DFT results

## InP, C_P–Cd_In pair, charge -1, spin 1/2, about C3v symmetry, nucleus: P with 4 In at 2.55 to 2.61 Å, 3.93 Å from the atom with the most spin, mean of 3 alike
r2SCAN on HSE06 geometries results
Voronoi atomic spin population ρ: 0.043 electrons

## alpha-quartz O₂Si, Sn_Si–Zr_Si pair, charge +1, spin 1/2, about C1 symmetry, nucleus: Si with 4 O at 1.59 to 1.63 Å, 3.71 Å from the atom with the most spin
PBEsol on HSE06 geometries results
Voronoi atomic spin population ρ: 0.000 electrons

## 4H-CSi, Si_C–Fᵢ pair, 4H polytype, charge 0, spin 1/2, on the hexagonal site of C, about Cs symmetry, nucleus: Si with 3 C at 1.87 to 1.88 Å and 1 Si at 2.18 Å, 2.18 Å from the atom with the most spin, mean of 2 alike
PBEsol on HSE06 geometries results
remark: this charge is never the stable one
Voronoi atomic spin population ρ: 0.019 electrons

## A-La₂O₃, Sn_La, charge 0, spin 1/2, about C3v symmetry, nucleus: La with 7 O at 2.38 to 2.76 Å, 5.33 Å from the atom with the most spin, mean of 3 alike
DD-PBE0 on HSE06 geometries results
remark: this charge is never the stable one
Voronoi atomic spin population ρ: 0.000 electrons

## zinc-blende GaAs (F-43m), Cr on Ga's site, charge 0, spin 3/2, about C3v symmetry, nucleus: Cr with 4 As at 2.46 to 2.47 Å, part of the defect and with the most spin
r2SCAN on HSE06 geometries results
Voronoi atomic spin population ρ: 3.418 electrons

## Si, Zn_Si–Crᵢ pair, charge +1, spin 3/2, about C3v symmetry, nucleus: Cr with 1 Zn at 2.45 Å and 9 Si at 2.57 to 2.87 Å, part of the defect and with the most spin
hybrid DFT (HSE06) results
remark: may be spin-contaminated
Voronoi atomic spin population ρ: 3.610 electrons
l = 0 projected spin population in the atom's PAW sphere: 0.039 electrons
atomic p spin population ρp (PAW sphere): 0.035 electrons
d-orbital spin population in the atom's PAW sphere: 3.378 electrons

## zinc-blende GeSi (F4̄3m, cubic), Nb_Si, an ordered alloy, charge -1, spin 1, about Td symmetry, nucleus: Si with 4 Ge at 2.40 Å, 6.79 Å from the atom with the most spin, mean of 12 alike, the higher in isotropic coupling's size of 2 such
PBEsol on HSE06 geometries results
Voronoi atomic spin population ρ: 0.002 electrons

## ZrSiO4 (I41/amd), Al on Si's site next to Y on Zr's site, charge -1, spin 1/2, about Cs symmetry, nucleus: Si with 4 O at 1.61 to 1.63 Å, 4.02 Å from the atom with the most spin
hybrid DFT (HSE06) results
Voronoi atomic spin population ρ: 0.000 electrons

## diamond-cubic Ge (Fd-3m), Si on Ge's site next to interstitial H, at the measured lattice, charge 0, spin 1/2, about C3v symmetry, nucleus: Ge with 4 Ge at 2.43 to 2.45 Å, 3.71 Å from the atom with the most spin, mean of 3 alike
PBEsol on HSE06 geometries results
remark: this charge is never the stable one; probably depends on the cell's size
Voronoi atomic spin population ρ: 0.010 electrons

## monoclinic HfO₂ (P2₁/c, monoclinic), Al_Hf–Ta_Hf pair, charge -1, spin 1/2, about C1 symmetry, nucleus: Hf with 7 O at 2.05 to 2.29 Å, 3.24 Å from the atom with the most spin
PBEsol on HSE06 geometries results
Voronoi atomic spin population ρ: 0.061 electrons

## HfO₄Si (I4₁/amd, tetragonal), F_O–Ti_Hf pair, charge 0, spin 1/2, about Cs symmetry, nucleus: F with 1 Si at 1.65 Å and 1 Hf at 2.23 Å, part of the defect, 2.77 Å from the atom with the most spin
hybrid DFT (HSE06) results
Voronoi atomic spin population ρ: 0.017 electrons
l = 0 projected spin population in the atom's PAW sphere: 0.001 electrons
atomic p spin population ρp (PAW sphere): 0.005 electrons

## sinoite (N₂OSi₂), Mn_Si, charge +1, spin 1, about C1 symmetry, nucleus: Si with 1 O at 1.61 Å and 3 N at 1.71 to 1.76 Å, 3.12 Å from the atom with the most spin
PBEsol on HSE06 geometries results
Voronoi atomic spin population ρ: 0.012 electrons

## alpha-Al2O3 (R-3c), Mg on Al's site next to Si on Al's site, charge +1, spin 1/2, about C1 symmetry, nucleus: Si with 6 O at 1.76 to 1.89 Å, part of the defect, 5.56 Å from the atom with the most spin
hybrid DFT (HSE06) results
Voronoi atomic spin population ρ: 0.000 electrons

## beta-N₄Si₃ (P6₃/m, hexagonal), C_Si–Hf_Si pair, charge -3, spin 1/2, about C1 symmetry, nucleus: Si with 4 N at 1.69 to 1.75 Å, 4.06 Å from the atom with the most spin
r2SCAN on HSE06 geometries results
Voronoi atomic spin population ρ: 0.008 electrons

## beta-Ga₂O₃ (C2/m, monoclinic), Li_Ga–Sn_Ga pair, charge +1, spin 1, on the Ga site with 4 O at a mean 1.84 Å and the Ga site with 6 O at a mean 2.00 Å, about Cs symmetry, nucleus: Ga with 4 O at 1.81 to 1.89 Å, 1.89 Å from the atom with the most spin, mean of 2 alike
PBEsol on HSE06 geometries results
Voronoi atomic spin population ρ: -0.004 electrons

## HfZrO4 (Pc), Si on Hf's site next to W on Hf's site, polar orthorhombic phase, Hf and Zr in alternate (001) planes, charge -1, spin 3/2, about C1 symmetry, nucleus: Si with 4 O at 1.65 to 1.68 Å, part of the defect, 3.91 Å from the atom with the most spin
hybrid DFT (HSE06) results
Voronoi atomic spin population ρ: 0.001 electrons